First-principles data

Q: What does GGA-PBEsol give for Ti3VO8(001) surface (Immm, no. 71) (9.7 Å thin film)?
A: The work function is 5.20 eV.

Task: estimate the r²SCAN result for LaCoC(010) surface (P21/c, no. 14) (9.4 Å thin film).
Answer: work function 2.51 eV

Task: estimate the r²SCAN+SOC result for Ta3TiC4(11-20) surface (R-3m, no. 166) (7.8 Å thin film).
Answer: work function 3.92 eV

Q: What does HSEsol give for a thin (111)-oriented layer of Mn3Rh (with a thickness of about 8 Å)?
A: The work function is 4.95 eV.

Q: What does HSE12s give for HfTaC2(100) surface (P4/nmm, no. 129) (9.6 Å thin film)?
A: The work function is 3.70 eV.

Q: What does HSEsol give for Ti2MoC3(001) surface (Pnma, no. 62) (4.6 Å thin film)?
A: The work function is 4.28 eV.

Q: What does GGA-PBEsol give for FeRh2Al8(001) surface (Immm, no. 71) (10.7 Å thin film) (remark: not the ground state)?
A: The work function is 4.57 eV.

Task: estimate the HISS result for a thin (100)-oriented layer of Mg2ScSn3 (thickness ≈ 9 Å, indexed as {110} in the underlying tetragonal cell, Zn substituted for the outermost Mg).
Answer: work function 4.17 eV

Q: What does GGA-PBEsol give for ScPtAl(001) surface (Pnma, no. 62) (11.3 Å thin film)?
A: The work function is 3.63 eV.

Task: estimate the GGA-PBEsol result for Sc3Ta2NbC6(010) surface (C2/m, no. 12) (4.8 Å thin film).
Answer: work function 3.94 eV

Q: What does vdW-DF-C09 give for the (010) surface of La6C2N (C2/m) (5.5 Å film)?
A: The work function is 1.73 eV.

Task: estimate the HSE result for a thin (111)-oriented layer of Cr2Pt6B (~14 Å thick, indexed on the ordered crystal's axes, outermost Cr replaced by W).
Answer: work function 5.48 eV

Q: What does mBEEF give for TiCu2Ga(110) surface (Fm-3m, no. 225) (8.4 Å thin film)?
A: The work function is 4.75 eV.

Q: What does HSE12s give for ScTiIr(010) surface (Pnma, no. 62) (8.6 Å thin film)?
A: The work function is 3.82 eV.

Q: What does MVS give for WRu2Si(110) surface (P4/mmm, no. 123) (4.0 Å thin film)?
A: The work function is 4.72 eV.

Task: estimate the GGA-PBEsol result for a thin (10-10)-oriented layer of CaLa2Te3 (~12 Å slab cut parallel to {211} of the cubic parent structure, with Y occupying the outermost La sites).
Answer: work function 3.61 eV

Task: estimate the r²SCAN+SOC result for TaWCN(11-20) surface (P-6m2, no. 187) (4.4 Å thin film).
Answer: work function 4.37 eV

Task: estimate the r²SCAN result for MgPt5Ag2(100) surface (I4/mmm, no. 139) (5.9 Å thin film).
Answer: work function 4.95 eV

Task: estimate the r²SCAN result for Co3AuSn2(10-10) surface (P-3m1, no. 164) (11.2 Å thin film).
Answer: work function 4.42 eV

Q: What does r²SCAN+D3(BJ) give for Ga-site Zn in a sheet of GaBNP (sublattice concentration 1/8) (remark: doubtful)?
A: The work function is 5.63 eV.

Task: estimate the HSE result for Hf4Sb2AsP(11-20) surface (P-3m1, no. 164) (5.7 Å thin film).
Answer: work function 4.07 eV

Q: What does r²SCAN give for the (001) surface of Sc4AsSe4 (I4/m) (8.1 Å film)?
A: The work function is 3.71 eV.

Q: What does r²SCAN give for the (001) surface of TiAs (P213) (7.5 Å film)?
A: The work function is 4.02 eV.

Task: estimate the TM result for NbRh2Al(110) surface (P4/mmm, no. 123) (8.1 Å thin film).
Answer: work function 4.61 eV

Task: estimate the r²SCAN+rVV10 result for Mo3Co3Al2(10-10) surface (R32, no. 155) (4.0 Å thin film).
Answer: work function 4.35 eV

Task: estimate the HSE result for BaAgSn(100) surface (P4/nmm, no. 129) (4.9 Å thin film).
Answer: work function 2.69 eV

Q: What does r²SCAN give for Sc3P2(010) surface (Pnma, no. 62) (7.5 Å thin film)?
A: The work function is 3.44 eV.

Task: estimate the HSE result for Hf2Si(10-10) surface (P-62m, no. 189) (12.5 Å thin film).
Answer: work function 3.87 eV

Task: estimate the HSE result for Co2NiCu2(110) surface (I4mm, no. 107) (5.2 Å thin film).
Answer: work function 4.34 eV

Task: estimate the GGA-PBEsol result for a thin (11-20)-oriented layer of La2PdCuO6 (about 8 Å thick, with selenium in place of the outermost oxygen).
Answer: work function 6.26 eV

Q: What does HSE give for CoPd(0001) surface (R-3m, no. 166) (8.4 Å thin film) (remark: doubtful: the run may have ended in a false, metastable or unconverged electronic or spin state)?
A: The work function is 4.65 eV.

Q: What does vdW-DF2 give for Y2RuF2(100) surface (I4/mmm, no. 139) (12.2 Å thin film)?
A: The work function is 3.60 eV.